Computed values

otherwise hydrogen-terminated 4H-SiC(000-1) surface with steps one bilayer high, reaction SiF4(g) → SiF3* + F* (dissociative adsorption; SiF3 goes to the Si atom and F to the C atom) at an atom of a step's edge and the lower terrace's nearest (bare Si and bare C), lateral cell area of 2.62 nm² / r²SCAN+rVV10 / Si-Si internuclear distance across the new bond in the optimized product structure: 2.37 Å / product-state bond length of the newly formed F–C bond: 1.47 Å